{"formula": "wurtzite ZnO", "sg": "P63mc", "case": "interstitial Li, in the lowest form on its migration path", "xc": "HSE06", "remark": "a rival form or path lies close; not checked against measurements", "defect relaxation volume in charge state +1 at EF = E_VBM [Å^3]": 6.1, "Ω_rel for q = +1 with EF at the conduction-band minimum [Å^3]": 8.6}
{"formula": "α-MoSi₂", "sg": "No. 139", "case": "tungsten incorporated on the molybdenum sublattice", "xc": "PBEsol", "remark": "not checked against measurements", "relaxation volume [Å^3]": 0.3, "slope of the defect formation energy versus biaxial strain in the (001) plane (tensile positive) [meV/%]": -10, "∂E_form/∂ε for [100] uniaxial loading with free lateral relaxation, tensile strain positive [meV/%]": -4}
{"formula": "Li-Al compound LiAl", "sg": "No. 227", "case": "interstitial aluminum, Al–Li dumbbell centred on a Li lattice site, axis close to ⟨1-10⟩", "xc": "r2SCAN", "ΔV_rel, 108-site supercell [Å^3]": 31.6}
{"formula": "cubic GaP", "case": "interstitial arsenic atom, at the lowest point of the migration energy curve", "xc": "HSE06", "remark": "a rival form or path lies close; not checked against measurements", "defect relaxation volume in charge state -1 at EF = E_VBM [Å^3]": 27.0, "Ω_rel for q = -1 with EF at the conduction-band minimum [Å^3]": 30.2}
{"formula": "beta-Ga2O3", "sg": "C2/m", "case": "interstitial O, in its lowest form at each charge", "xc": "DD-r2SCAN", "remark": "not checked against measurements", "defect relaxation volume in charge state +1 at EF = E_VBM [Å^3]": 9.1, "Ω_rel for q = +1 with EF at the conduction-band minimum [Å^3]": 16.3}
{"formula": "C", "sg": "No. 227", "case": "interstitial nitrogen atom, at the lowest point of the migration energy curve", "xc": "HSE06", "remark": "the same calculation in r2SCAN missed its lab check", "relaxation volume of the defect with charge 0 [Å^3]": 9.7}
{"formula": "α-GaN", "case": "interstitial arsenic atom, at the lowest point of the migration energy curve", "xc": "r2SCAN", "remark": "a rival form or path lies close; not checked against measurements", "defect relaxation volume in charge state +3 at EF = E_VBM [Å^3]": 23.2, "Ω_rel for q = +3 with EF at the conduction-band minimum [Å^3]": 40.3}
{"formula": "beta-SiC", "case": "boron-boron pair (B_C–B_Si), lowest-energy structure taken separately for each charge", "xc": "r2SCAN", "remark": "not checked against measurements", "defect relaxation volume in charge state +1 at EF = E_VBM [Å^3]": -0.4, "Ω_rel for q = +1 with EF at the conduction-band minimum [Å^3]": -0.9, "lower bound over defect orientations of the formation energy change per unit tensile biaxial strain in the (001) plane, charge +1, Fermi level at VBM [meV/%]": -19, "(dE_f/dε_∥)_max over orientations, (001) biaxial strain, tension positive, q = +1, EF = E_VBM [meV/%]": 22, "dE_f/dε for uniaxial stress ∥ [110] (ε > 0 in tension, q = +1, EF = E_VBM, min. over orientations) [meV/%]": -32, "strain coefficient of the formation energy (tension positive) for uniaxial loading along [110] with free lateral relaxation, most positive over orientations, charge +1, Fermi level at EV [meV/%]": 29}
{"formula": "TiSi2", "sg": "Fddd", "case": "He migration by the interstitial mechanism, at the highest saddle for diffusion in three dimensions, He next to 4 Si and 2 Ti, host Si displaced off the lattice sites", "xc": "r2SCAN", "remark": "rough, from a coarse k-mesh", "relaxation volume [Å^3]": 12.6}
{"formula": "TaN (tantalum nitride)", "sg": "No. 187", "case": "interstitial carbon atom, another low site, C takes a site of N and pushes that atom out, C next to 1 N, host N displaced off the lattice sites, 0.61 Å from the nearest ideal N site", "xc": "r2SCAN", "remark": "rough, from a coarse k-mesh", "relaxation volume [Å^3]": 9.5}
{"formula": "Si", "sg": "No. 227", "case": "V_Si at the 90° Shockley partial dislocation line, Burgers vector 1/6⟨112⟩, line along ⟨110⟩, glide plane (111), core structure: glide set, with the single-period reconstruction, one defect per 15.4 Å of line", "xc": "r2SCAN", "relaxation volume in the bulk, charge state 0 [Å^3]": -21.2}
{"formula": "fcc Ir", "sg": "No. 225", "case": "tantalum-vacancy pair (Ta_Ir–v_Ir), at the lowest point of the migration energy curve", "xc": "RPBE", "remark": "a rival form or path lies close; the same calculation in PBEsol missed its lab check", "relaxation volume [Å^3]": -2.5}
{"formula": "RhSi", "sg": "Pnma", "case": "Rh on Si's site", "xc": "r2SCAN", "ΔV_rel, 96-site supercell [Å^3]": 4.2, "Bader charge of the Rh antisite atom [e]": -0.48}
{"formula": "monoclinic ZrO₂", "case": "aluminum-vacancy pair (Al_Zr–v_O), lowest-energy structure taken separately for each charge", "xc": "r2SCAN", "remark": "not checked against measurements", "relaxation volume of the defect with charge 0 [Å^3]": -2.2}
{"formula": "Al-Ti compound Al₃Ti", "sg": "No. 139", "case": "Cl substituting for Ti in an off-center position, Strukturbericht D0_22", "xc": "r2SCAN", "ΔV_rel, 256-site supercell [Å^3]": 11.2, "distance from the point-defect atom to the closest aluminum atom [Å]": 2.44, "Cl defect-atom offset from the site center, Δr [Å]": 0.97, "QTAIM charge of the Cl defect atom [e]": -1.31}
{"formula": "Nb", "sg": "No. 229", "case": "interstitial nitrogen atom", "xc": "r2SCAN", "ΔV_rel, 216-site supercell [Å^3]": 7.0, "distance from the point-defect atom to the closest niobium atom [Å]": 2.04, "QTAIM charge of the N defect atom [e]": -1.74}